Relaxed structures from a DFT study of Ag at the coincidence interface of Mo(110) with Ru(0001)

They can include metastable forms and reference structures, such as a clean host or a free molecule. Learned potentials proposed many of the starting structures, and made any amorphous part.

A slab (AgMo90Ru64), relaxed in r2SCAN with the first 31 atoms held:
155
Lattice="-5.4571 -7.7175 0 11.8238 -2.5725 0 0 0 32.57" pbc="T T F"
Ru -0.761 -8.306 12.695
Ru -5.352 -7.652 12.705
Ru 6.519 -7.525 12.748
Ru 1.785 -7.045 12.729
Ru 4.373 -6.079 12.733
Ru -0.421 -5.485 12.729
Ru 6.843 -4.699 12.705
Ru 9.372 -3.754 12.748
Ru 4.515 -3.25 12.744
Ru -0.373 -2.723 12.733
Ru 2.247 -1.647 12.744
Ru 4.053 -8.742 12.829
Ru -2.884 -6.584 12.793
Ru 9.047 -6.485 12.829
Ru 7.027 -2.016 12.793
Ru 2.083 -4.283 12.865
Mo -3.232 -7.916 15
Mo 2.268 -7.928 15.035
Mo 4.991 -7.882 15.046
Mo 7.729 -7.918 15.009
Mo -0.414 -7.815 15.035
Mo 1.317 -5.367 15.029
Mo 6.769 -5.432 15.014
Mo -1.415 -5.324 15.035
Mo 4.04 -5.251 15.029
Mo 9.545 -5.314 15.046
Mo 0.519 -2.761 15.029
Mo 5.887 -2.788 15
Mo 11.263 -2.821 15.014
Mo 3.182 -2.73 15.032
Mo 8.598 -2.745 15.009
Ag 5.411 -1.971 4.275
Ru 5.663 -8.873 6.507
Ru 0.891 -8.374 6.511
Ru -3.888 -7.896 6.502
Ru 8.154 -7.741 6.499
Ru 3.39 -7.264 6.508
Ru -1.372 -6.79 6.505
Ru 5.893 -6.133 6.515
Ru 1.117 -5.648 6.504
Ru 8.396 -5.01 6.51
Ru 3.629 -4.529 6.494
Ru -1.16 -4.05 6.507
Ru 10.895 -3.882 6.513
Ru 6.128 -3.417 6.503
Ru 1.332 -2.924 6.498
Ru 8.618 -2.278 6.497
Ru 3.824 -1.799 6.505
Ru 4.07 -8.708 8.541
Ru -0.706 -8.225 8.52
Ru 6.579 -7.569 8.534
Ru 1.81 -7.073 8.53
Ru -2.963 -6.594 8.527
Ru 9.074 -6.459 8.54
Ru 4.302 -5.975 8.526
Ru -0.461 -5.482 8.521
Ru 6.823 -4.84 8.527
Ru 2.038 -4.35 8.526
Ru 9.314 -3.71 8.533
Ru 4.529 -3.25 8.522
Ru -0.248 -2.758 8.526
Ru 7.048 -2.098 8.532
Ru 2.229 -1.63 8.528
Ru -0.002 -0.004 8.516
Ru 5.651 -8.853 10.637
Ru 0.878 -8.367 10.629
Ru -3.839 -7.891 10.606
Ru 8.15 -7.749 10.628
Ru 3.376 -7.274 10.642
Ru -1.366 -6.78 10.63
Ru 5.908 -6.101 10.633
Ru 1.139 -5.615 10.608
Ru 8.414 -5.013 10.638
Ru 3.625 -4.551 10.636
Ru -1.167 -4.064 10.641
Ru 6.112 -3.358 10.6
Ru 1.318 -2.923 10.639
Ru 8.621 -2.291 10.625
Ru 3.818 -1.828 10.593
Ru -0.904 -1.281 10.632
Mo 6.792 -9.203 17.245
Mo -2.302 -6.62 17.243
Mo 7.699 -4.057 17.245
Mo 4.982 -4.046 17.247
Mo 1.341 -1.47 17.248
Mo 4.075 -1.466 17.246
Mo 6.799 -1.479 17.243
Mo 4.066 -9.2 17.253
Mo 0.434 -6.617 17.275
Mo 3.156 -6.614 17.258
Mo 5.886 -6.627 17.256
Mo 8.61 -6.625 17.254
Mo 10.431 -4.052 17.256
Mo -0.472 -4.048 17.258
Mo 2.252 -4.043 17.262
Mo -3.209 -7.908 19.474
Mo -0.478 -7.905 19.468
Mo 2.252 -7.911 19.474
Mo 4.977 -7.908 19.474
Mo 7.706 -7.912 19.47
Mo -1.394 -5.333 19.473
Mo 1.339 -5.336 19.479
Mo 4.069 -5.332 19.471
Mo 6.794 -5.34 19.468
Mo 9.525 -5.335 19.474
Mo 0.432 -2.761 19.472
Mo 3.162 -2.759 19.472
Mo 5.887 -2.763 19.474
Mo 8.612 -2.765 19.47
Mo 11.341 -2.766 19.468
Mo 1.337 -9.195 21.7
Mo 4.069 -9.195 21.702
Mo 6.796 -9.194 21.703
Mo -2.298 -6.624 21.7
Mo 0.43 -6.622 21.702
Mo 3.158 -6.622 21.706
Mo 5.886 -6.622 21.701
Mo 8.614 -6.621 21.703
Mo 10.435 -4.05 21.701
Mo -0.48 -4.049 21.705
Mo 2.249 -4.049 21.703
Mo 4.98 -4.05 21.701
Mo 7.707 -4.049 21.703
Mo 1.338 -1.474 21.701
Mo 4.068 -1.477 21.705
Mo -3.209 -7.907 23.945
Mo -0.48 -7.909 23.945
Mo 2.249 -7.908 23.945
Mo 4.977 -7.91 23.946
Mo 7.706 -7.908 23.943
Mo -1.39 -5.336 23.945
Mo 1.34 -5.334 23.946
Mo 4.068 -5.336 23.946
Mo 6.797 -5.335 23.946
Mo 9.524 -5.336 23.945
Mo 0.43 -2.763 23.946
Mo 3.158 -2.763 23.943
Mo 5.888 -2.763 23.946
Mo 8.615 -2.763 23.944
Mo 11.344 -2.762 23.946
Mo 1.34 -9.194 26.067
Mo 4.069 -9.193 26.069
Mo 6.795 -9.194 26.068
Mo -2.299 -6.622 26.067
Mo 0.43 -6.622 26.069
Mo 3.158 -6.622 26.066
Mo 5.888 -6.622 26.068
Mo 8.616 -6.621 26.069
Mo 2.247 -4.051 26.07
Mo -0.479 -4.049 26.067
Mo 4.976 -4.049 26.067
Mo 7.707 -4.05 26.068
Mo 10.433 -4.048 26.068
Mo 1.341 -1.478 26.067
Mo 4.068 -1.476 26.067
